First-principles data

[r2SCAN-D4//PBE0-D3(BJ)] the gas-phase reaction BiH2(NEtMe) → BiH3 + MeN=CHMe (remark: not checked against measurements): HTS − H_reactants at 298 K, single step = 227.7 kJ mol⁻¹
[ωB97X-D3(BJ)] gaseous SiF3(dmp)⁺, doublet, rearranged, cation of: (3-dimethylaminopropyl)trifluorosilane: energy of zero-point vibrations = 4.846 eV
[ωB97M-V//ωB97X-D3(BJ)] the gas-phase dissociative electron attachment e⁻ + Fe(CO)4 → Fe(CO)3⁻ + CO (remark: not checked against measurements; a ground state's spin is unsure): 0 K thermochemical threshold energy = -0.09 eV
[r2SCAN+rVV10] single titanium adatom on suspended monolayer MoSe2 (1H polytype) without defects (remark: this method missed its lab check): saddle-point energy for passing through, measured from the free-atom limit = -1.18 eV, saddle-point energy for Ti permeation through the sheet, relative to bulk Ti = 3.70 eV